First-principles data

At the PET-OMAD-S+D3(BJ) (machine-learned potential) level, cubic lithium oxychloride (space group Pm-3m) (+2.25% biaxial strain in the (111) plane) shows a volume of 11.1 Å³/atom.